DFT results

V$_2$CrMn (P4/mmm) / r²SCAN / magnetic moment per atom 0.17 μB/atom
MgFe$_5$ (F-43m) / r²SCAN / magnetic moment per atom 2.14 μB/atom
CuMg$_2$F$_6$ (P4$_2$/mnm) / r2SCAN+U / magnetic moment per atom 0.00 μB/atom
Mn$_2$Pt$_5$Si (Pbam) / r²SCAN / magnetic moment per atom 0.00 μB/atom
AgMg$_2$PuO$_6$ (R3) / r²SCAN / magnetic moment per atom 0.00 μB/atom
Li3Pb2USe6 (C2/m, No. 12) / r2SCAN+rVV10 / magnetic moment per atom 0.00 μB/atom
Sc$_2$ZrCo$_5$B$_2$ (P4/mbm) / r²SCAN / magnetic moment per atom 0.03 μB/atom
LaCoNi (Imma) / r²SCAN / magnetic moment per atom 0.00 μB/atom
TiFeGe (Pnma) / r²SCAN / magnetic moment per atom 0.68 μB/atom
Y$_2$CoRu$_3$ (R-3m) / r²SCAN / magnetic moment per atom 0.14 μB/atom
Ra$_2$MgReO$_6$ (Fm-3m) / r²SCAN / magnetic moment per atom 0.10 μB/atom
FeGa$_2$Cl$_6$ (C2/c) / r2SCAN+U+rVV10 / magnetic moment per atom 0.00 μB/atom
Mn$_2$CoGaC (P4/mmm) / r²SCAN / magnetic moment per atom 1.49 μB/atom
BiVSbO6 (C2/c) / r2SCAN+U / magnetic moment per atom 0.11 μB/atom
Fe$_4$AgAl$_5$ (P4/mmm) / r²SCAN / magnetic moment per atom 0.00 μB/atom
U$_4$PSe$_3$ (P2/m) / r²SCAN / magnetic moment per atom 0.00 μB/atom